{"formula": "rutile-type ruthenia", "case": "Ca_Ru, 1 in 8", "xc": "HSE06", "remark": "doubtful: it includes the strain energy of another functional's geometry", "ΔE_sub [eV]": -1.7}
{"formula": "Hf2AsP(11-20) surface", "sg": "#160", "case": "10.9 Å film", "xc": "HSE06", "electronic density of states near the Fermi level (within about 0.2 eV) [states/eV per atom]": 0.336}
{"formula": "CaLaCuTe3", "sg": "P21/m", "case": "(001) surface, 9.6 Å film", "xc": "PBEsol", "calculated minimum direct band gap [eV]": 0.702}
{"formula": "NiTi2", "sg": "#227", "case": "Sc_Ti (6-fold site), 1 in 16", "xc": "PBEsol", "lattice constant a [Å]": 11.21, "mean distance between the dopant and its 6 nearest neighbours [Å]": 2.575, "change in cell volume per atom [%]": 1.769}
{"formula": "GaBP2", "sg": "#26", "case": "Vac_B^{×}, 32-atom cell", "xc": "PBEsol+D3", "calculated E_gap (HOMO-LUMO) [eV]": 0.000}
{"formula": "GaAg3Ba4", "sg": "#25", "case": "Vac_Ba^{×} (next to 5 Ag and 2 Ga), 32-atom cell", "xc": "PBEsol", "electronic density of states near the Fermi level (within about 0.4 eV) [states/eV per atom]": 0.797}
{"formula": "SnZnPb2Te4", "sg": "#123", "xc": "vdW-DF-cx", "remark": "doubtful", "electronic density of states near the Fermi level (within about 0.4 eV) [states/eV per atom]": 0.239}
{"formula": "In6Au7Sb2", "sg": "#164", "xc": "BEEF-vdW", "electronic density of states near the Fermi level (within about 0.4 eV) [states/eV per atom]": 0.385}
{"formula": "SnAg3(100) surface", "sg": "#44", "case": "7.8 Å film", "xc": "r2SCAN", "work function Φ [eV]": 4.1}
{"formula": "GaIn3P4", "sg": "#160", "case": "Sb_P (site 4 of 8), 1 in 24", "xc": "SG4", "remark": "doubtful: it includes the strain energy of another functional's geometry", "ΔE_sub [eV]": 0.8}
{"formula": "Sn2Al2Ba", "sg": "#139", "xc": "PBEsol", "lowest zone-centre optic mode frequency (negative when imaginary) [1/cm]": 46.56}
{"formula": "Zn2AuTi(110) surface", "sg": "#216", "case": "11.0 Å film", "xc": "HSE06", "remark": "doubtful: it includes the strain energy of another functional's geometry", "surface energy [J m⁻²]": 1.3}
{"formula": "Ba3NaSbO6", "sg": "#167", "case": "Na_Ba^{×}, 44-atom cell, from the pure elements", "xc": "LDA", "remark": "doubtful: it includes the strain energy of another functional's geometry", "defect formation energy [eV]": 4.7}
{"formula": "cesium calcium tribromide(100) surface", "sg": "#63", "case": "8.6 Å film", "xc": "PET-MAD-S 1.6+D3(BJ) (machine-learned potential)", "surface energy [J m⁻²]": 0.4}
{"formula": "Ti3Zn2O", "sg": "P4132", "case": "(001) surface, 6.7 Å film", "xc": "WC", "work function Φ [eV]": 3.1}
{"formula": "PdHf2Si2", "sg": "#12", "case": "As_Si (next to 5 Hf, 3 Pd and 1 Si), 1 in 12", "xc": "r²SCAN+SOC", "remark": "doubtful: it includes the strain energy of another functional's geometry", "ΔE_sub [eV]": 0.5}
{"formula": "ScSrAs", "sg": "#129", "case": "Vac_Sc^{×}, 48-atom cell", "xc": "HSE06", "electronic density of states near the Fermi level (within about 0.4 eV) [states/eV per atom]": 0.573}
{"formula": "palmierite-type barium orthovanadate", "case": "Lu_V, 1 in 4", "xc": "PBEsol", "remark": "doubtful: two programs disagree under PBEsol", "maximum local spin moment [Bohr magnetons]": 0.519}
{"formula": "PdS", "sg": "P63/mmc", "case": "(11-20) surface, 9.0 Å film", "xc": "PBEsol", "surface energy [J m⁻²]": 0.6}
{"formula": "Hg2SeTe", "sg": "R3m", "xc": "HSE06", "enthalpy of formation [eV per atom]": -0.3}
{"formula": "Sn2Ca7GeN2", "sg": "#65", "xc": "r²SCAN+SOC", "electronic density of states near the Fermi level (within about 0.4 eV) [states/eV per atom]": 0.167}
{"formula": "AlAu5", "sg": "#189", "case": "Vac_Al^{×}, 36-atom cell, Au-rich", "xc": "BEEF-vdW", "remark": "doubtful: it includes the strain energy of another functional's geometry", "defect formation energy [eV]": 0.5}
{"formula": "Zn3Mg4O7", "sg": "#44", "case": "N_O (site 4 of 7), 7.14% N", "xc": "vdW-DF2", "net spin magnetization integrated over the cell [Bohr magnetons]": 0.999, "maximum local spin moment [Bohr magnetons]": 0.322}
{"formula": "Cd2Mg2S3Te", "sg": "#160", "xc": "PBEsol", "remark": "without LO-TO splitting", "highest Γ-point phonon frequency [1/cm]": 372}
{"formula": "Ni6BSn2", "sg": "Fm-3m", "case": "(111) surface, 8.7 Å film", "xc": "r2SCAN", "electronic density of states near the Fermi level (within about 0.2 eV) [states/eV per atom]": 0.604}
{"formula": "CaLaAgTe3", "sg": "P21/m", "xc": "PBEsol", "effective mass of electrons [m_0]": 0.36}
{"formula": "CuLa2CsSe4", "sg": "#63", "xc": "HSE06", "calculated largest energy gap near the Fermi level [eV]": 1.878, "calculated E_gap (HOMO-LUMO) [eV]": 1.878}
{"formula": "Sn3Cu2AuPd6", "sg": "#47", "xc": "rev-vdW-DF2", "electronic density of states near the Fermi level (within about 0.4 eV) [states/eV per atom]": 0.448}
{"formula": "NbCoB2", "sg": "Pnma", "case": "(010) surface, 4.7 Å film", "xc": "HSE06", "electronic density of states near the Fermi level (within about 0.2 eV) [states/eV per atom]": 0.424}
{"formula": "Zr4N", "sg": "#221", "case": "C_N, 1 in 8", "xc": "OFR2", "electronic density of states near the Fermi level (within about 0.4 eV) [states/eV per atom]": 0.875}
{"formula": "PtScY", "sg": "#189", "xc": "r2SCAN", "electronic density of states near the Fermi level (within about 0.2 eV) [states/eV per atom]": 0.987}
{"formula": "Bi3Ba4Li4Sb", "sg": "#107", "xc": "vdW-DF2", "remark": "doubtful: it includes the strain energy of another functional's geometry", "enthalpy of formation [eV per atom]": -0.9}